Relaxed structures from a DFT study of W on In's site in InAl7N8 (Cm)

They can include metastable forms and reference structures, such as a clean host or a free molecule. Learned potentials proposed many of the starting structures, and made any amorphous part.

A periodic cell (Al28In3N32W, charge -3), relaxed in DD-RSH-CAM with forces of up to 0.13 eV/Å left:
64
Lattice="-5.0701 6.3149 5.4776 5.0701 6.3149 -5.4776 -5.1002 6.3149 -5.4806" pbc="T T T"
Al -0.024 11.081 -8.209
N -0.697 9.524 -7.405
Al -2.569 9.505 -7.307
Al -2.488 12.63 -7.27
Al -2.569 15.755 -7.307
N -0.572 12.63 -7.207
N 2.122 9.42 -5.489
In -5.061 12.63 -5.467
N -2.987 6.315 -5.378
Al -0.152 6.315 -5.448
N 1.785 6.315 -5.401
N -3.098 9.486 -5.447
In 0.01 9.487 -5.439
N -2.944 12.63 -5.436
N -3.098 15.774 -5.447
N -0.69 7.796 -4.459
Al 2.573 7.842 -4.52
Al -2.581 7.876 -4.522
N -5.688 10.865 -4.544
Al -2.513 11.056 -4.471
Al -2.513 14.203 -4.471
N -5.688 14.394 -4.544
N -5.738 7.872 -4.439
N -0.614 11.165 -4.366
N -5.738 17.388 -4.439
Al -5.184 10.995 -2.755
Al -5.184 14.265 -2.755
N -3.187 4.724 -2.692
Al -0.017 4.775 -2.729
N 1.91 4.782 -2.695
N 1.91 7.848 -2.695
Al -5.094 7.863 -2.731
N -3.187 7.906 -2.692
Al -0.017 7.855 -2.729
N -3.276 10.999 -2.723
N -3.275 14.26 -2.723
Al 0.118 11.044 -2.564
N -1.124 12.627 -2.001
N -0.608 3.24 -1.857
N -0.7 6.315 -1.944
N -5.768 9.42 -1.928
N -0.608 9.391 -1.856
Al -2.503 3.148 -1.84
Al -2.588 6.315 -1.829
Al -2.503 9.482 -1.84
Al -7.918 12.63 -1.793
N -5.672 12.63 -1.846
Al -2.916 12.629 -1.796
W -0.075 12.63 -0.553
Al 0.035 2.944 -0.039
N -3.097 6.315 0.031
In -5.061 9.457 0.039
N -2.949 9.524 -0.012
Al 0.035 9.685 -0.039
Al -5.064 6.315 0.128
Al -2.449 4.677 0.905
Al -2.448 7.953 0.905
Al -7.652 11.069 0.956
N -5.76 11.149 1.018
Al -2.497 11.102 0.957
N -5.684 7.78 1.112
N -3.026 4.637 2.662
N -3.026 7.993 2.662
Al -4.951 7.901 2.915

A periodic cell (Al28In3N32W, charge -1, net moment 2 μB), relaxed in DD-RSH-CAM:
64
Lattice="-5.0701 6.3149 5.4776 5.0701 6.3149 -5.4776 -5.1002 6.3149 -5.4806" pbc="T T T"
Al -0.068 11.089 -8.238
N -0.731 9.504 -7.453
Al -2.621 9.497 -7.317
Al -2.528 12.64 -7.293
Al -2.622 15.783 -7.316
N -0.604 12.64 -7.248
Al -0.11 6.324 -5.453
N 1.82 6.325 -5.456
Al -5.116 9.338 -5.457
N -3.141 9.518 -5.454
In -0.014 9.506 -5.486
N 2.092 9.457 -5.477
N -2.994 12.64 -5.464
N -3.142 15.762 -5.453
Al -5.117 15.939 -5.457
Al -0.025 12.64 -5.406
N -0.681 7.818 -4.465
N -5.805 7.856 -4.493
Al 2.518 7.852 -4.532
Al -2.552 7.955 -4.522
N -5.735 10.896 -4.502
Al -2.541 11.083 -4.512
Al -2.541 14.197 -4.512
N -5.735 14.383 -4.502
N -5.801 17.423 -4.493
N -0.658 11.181 -4.426
Al -5.139 7.876 -2.762
Al -5.103 11.019 -2.754
Al -5.103 14.261 -2.754
N -3.204 4.723 -2.719
Al -0.032 4.761 -2.72
N 1.876 4.774 -2.706
N -3.205 7.927 -2.718
Al -0.034 7.889 -2.72
N 1.875 7.877 -2.705
N -3.193 11.047 -2.712
Al -0.02 11.098 -2.652
N -3.193 14.233 -2.712
N -0.731 6.325 -1.96
N -5.801 9.461 -1.975
Al -7.567 12.64 -1.922
N -5.666 12.64 -1.875
N -0.748 12.64 -1.854
Al -2.511 3.158 -1.824
N -0.598 3.174 -1.822
Al -2.618 6.325 -1.841
Al -2.511 9.492 -1.825
N -0.598 9.477 -1.822
Al -2.626 12.64 -1.786
W -9.75 12.642 -0.116
N -3.133 6.325 0.022
In -0.006 6.324 0.002
In -5.082 9.458 -0.008
N -2.975 9.509 0
N -7.867 12.635 -0.024
Al -2.512 4.711 0.928
Al -2.512 7.939 0.928
Al -2.549 11.113 0.945
Al -7.617 11.006 0.957
N -5.749 11.145 1.013
N -5.728 7.784 1.052
N -3.155 4.744 2.727
N -3.153 7.907 2.726
Al -5.088 7.867 2.827

A periodic cell (Al28In3N32W, charge -2, net moment 1 μB), relaxed in DD-RSH-CAM with forces of up to 0.20 eV/Å left:
64
Lattice="-5.0701 6.3149 5.4776 5.0701 6.3149 -5.4776 -5.1002 6.3149 -5.4806" pbc="T T T"
Al -0.025 11.077 -8.207
N -0.706 9.511 -7.42
Al -2.582 9.505 -7.31
Al -2.495 12.633 -7.277
Al -2.589 15.764 -7.304
N -0.579 12.631 -7.224
Al -5.084 9.309 -5.489
N 2.124 9.427 -5.475
In 0.01 9.469 -5.462
In -5.07 12.62 -5.469
Al -5.086 15.923 -5.468
N -3.01 6.308 -5.374
Al -0.129 6.314 -5.442
N 1.813 6.315 -5.42
N -3.121 9.48 -5.449
N -2.956 12.631 -5.444
N -3.125 15.779 -5.444
N -0.694 7.793 -4.456
Al 2.574 7.845 -4.517
N -5.724 7.865 -4.457
Al -2.584 7.878 -4.51
N -5.71 10.877 -4.517
Al -2.529 11.053 -4.493
Al -2.523 14.204 -4.484
N -5.704 14.365 -4.518
N -5.713 17.384 -4.454
N -0.633 11.154 -4.417
N -3.185 4.718 -2.682
Al -0.015 4.775 -2.728
N 1.91 4.783 -2.703
Al -5.099 7.868 -2.732
N -3.186 7.914 -2.685
Al -0.017 7.863 -2.725
N 1.907 7.858 -2.699
Al -5.168 11.006 -2.742
N -3.252 11.013 -2.72
Al 0.063 11.035 -2.658
Al -5.166 14.249 -2.741
N -3.248 14.243 -2.712
N -1 12.606 -2.027
N -0.704 6.319 -1.943
N -5.782 9.433 -1.939
Al -2.5 3.15 -1.827
N -0.596 3.222 -1.842
Al -2.592 6.316 -1.823
N -0.59 9.427 -1.834
Al -2.502 9.484 -1.83
Al -7.826 12.648 -1.79
N -5.709 12.629 -1.834
Al -2.825 12.625 -1.801
N -3.11 6.315 0.036
In -5.059 9.468 0.023
N -2.943 9.52 -0.004
Al -5.076 6.317 0.098
Al -2.475 4.69 0.925
Al -2.469 7.942 0.916
Al -7.649 11.062 0.975
Al -2.486 11.101 0.957
N -5.761 11.151 1.019
N -5.696 7.785 1.084
N -3.088 4.671 2.696
N -3.063 7.98 2.678
Al -4.981 7.91 2.858
W -5.077 6.33 4.975

A periodic cell (Al28In3N32W, charge -2, net moment 3 μB), relaxed in DD-RSH-CAM with forces of up to 0.16 eV/Å left:
64
Lattice="-5.0701 6.3149 5.4776 5.0701 6.3149 -5.4776 -5.1002 6.3149 -5.4806" pbc="T T T"
Al -0.028 11.058 -8.216
N -0.719 9.502 -7.426
Al -2.6 9.482 -7.317
Al -2.499 12.63 -7.288
N -0.583 12.63 -7.257
Al -2.6 15.777 -7.317
Al -5.086 9.372 -5.475
N 2.119 9.435 -5.484
In 0.007 9.487 -5.466
In -5.074 12.629 -5.478
N -2.962 12.63 -5.457
Al -5.086 15.887 -5.474
Al -0.119 6.315 -5.446
N 1.845 6.315 -5.435
N -3.125 9.484 -5.449
N -3.124 15.775 -5.448
N -2.93 6.315 -5.329
N -0.667 7.804 -4.456
N -5.727 7.912 -4.477
Al -2.551 7.899 -4.496
Al 2.563 7.861 -4.527
N -5.72 10.902 -4.516
Al -2.523 11.059 -4.496
Al -2.523 14.2 -4.496
N -5.719 14.357 -4.516
N -5.726 17.347 -4.477
N -0.635 11.162 -4.42
N -3.186 4.709 -2.686
Al -0.013 4.753 -2.723
N 1.909 4.772 -2.706
Al -5.099 7.886 -2.738
N -3.186 7.921 -2.686
Al -0.013 7.877 -2.723
N 1.909 7.858 -2.706
Al -5.169 11.022 -2.738
N -3.256 11.017 -2.727
Al -5.169 14.237 -2.738
N -3.256 14.243 -2.727
Al 0.03 11.115 -2.609
N -0.703 6.315 -1.955
N -0.966 12.629 -2.023
N -5.79 9.443 -1.949
Al -2.504 3.137 -1.831
N -0.594 3.183 -1.831
Al -2.596 6.315 -1.83
N -0.594 9.446 -1.831
Al -2.504 9.492 -1.831
Al -7.837 12.63 -1.765
N -5.721 12.63 -1.829
Al -2.768 12.629 -1.825
N -3.121 6.315 0.023
In -5.063 9.457 0.012
N -2.952 9.51 -0.006
Al -5.085 6.315 0.081
Al -2.49 4.7 0.924
Al -2.49 7.93 0.924
Al -7.621 11.045 0.982
N -5.737 11.14 1.022
Al -2.507 11.083 0.95
N -5.705 7.782 1.058
N -3.105 4.68 2.685
N -3.105 7.951 2.685
Al -5.039 7.829 2.869
W -4.978 6.316 5.156

A periodic cell (Al28In3N32W, net moment 1 μB), relaxed in DD-RSH-CAM with forces of up to 0.15 eV/Å left:
64
Lattice="-5.0701 6.3149 5.4776 5.0701 6.3149 -5.4776 -5.1002 6.3149 -5.4806" pbc="T T T"
Al -0.03 11.049 -8.179
N -0.718 9.479 -7.431
Al -2.607 9.473 -7.307
Al -2.505 12.624 -7.301
N -0.582 12.628 -7.267
Al -2.598 15.774 -7.326
N -3.031 6.328 -5.488
Al -0.036 6.313 -5.458
N 1.918 6.309 -5.463
Al -5.103 9.437 -5.453
N -3.148 9.473 -5.455
In 0.013 9.473 -5.469
N 2.13 9.453 -5.483
In -5.079 12.647 -5.489
N -2.968 12.621 -5.472
N -3.118 15.764 -5.465
Al -5.08 15.879 -5.499
Al -0.011 12.622 -5.417
N -0.674 7.773 -4.488
N -5.703 7.891 -4.516
Al -2.552 7.902 -4.526
Al 2.574 7.869 -4.54
N -5.724 10.925 -4.493
Al -2.523 11.053 -4.52
Al -2.53 14.195 -4.531
N -5.725 14.366 -4.495
N -0.639 11.159 -4.43
N -5.763 17.342 -4.447
N -3.183 4.716 -2.731
N 1.899 4.75 -2.712
Al -0.017 4.754 -2.733
Al -5.093 7.88 -2.746
N -3.183 7.9 -2.722
Al -0.013 7.853 -2.745
N 1.916 7.861 -2.732
Al -5.09 11.021 -2.747
N -3.171 11.037 -2.714
Al 0.022 11.043 -2.659
Al -5.096 14.245 -2.747
N -3.178 14.223 -2.724
N -0.705 6.304 -1.964
N -5.779 9.455 -1.989
N -0.596 9.422 -1.852
Al -7.573 12.612 -1.858
N -0.702 12.665 -1.915
Al -2.49 3.152 -1.839
N -0.571 3.161 -1.828
Al -2.59 6.311 -1.837
Al -2.496 9.46 -1.835
N -5.66 12.628 -1.841
Al -2.623 12.637 -1.832
W 0.071 12.48 -0.121
N -3.122 6.314 0.021
In -5.073 9.464 -0.027
N -2.96 9.485 0.002
Al -2.502 4.72 0.933
Al -2.503 7.911 0.94
Al -7.616 11.035 0.928
N -5.718 7.781 1.015
Al -2.55 11.059 0.961
N -5.737 11.157 0.993
N -3.128 4.738 2.733
Al -5.07 7.905 2.743
N -3.155 7.874 2.758
